Q: What does HSE06 hybrid DFT give for Si on Ga's site next to a vacancy of Ga in zinc-blende GaAs (F-43m) (remark: v_Ga can rearrange into a lower defect)?
A: The binding energy (positive if they attract) (Si_Ga(+1) + v_Ga(-1) → Si_Ga–v_Ga(0)) is 0.47 eV, the binding energy (positive if they attract) (Si_Ga(+1) + v_Ga(-2) → Si_Ga–v_Ga(-1)) is 0.69 eV and the binding energy (positive if they attract) (Si_Ga(+1) + v_Ga(-3) → Si_Ga–v_Ga(-2)) is 0.90 eV.

Task: estimate the r2SCAN meta-GGA result for a (100)-oriented surface of Co₃Pt₅ (P4/mmm) (CoPt₃-terminated, with Co₂Pt₂ beneath and, on the other side, Co₂Pt₂-terminated, with CoPt₃ beneath).
Answer: mean surface energy 2.13 J/m² and mean tensile surface stress averaged over directions 1.1 N/m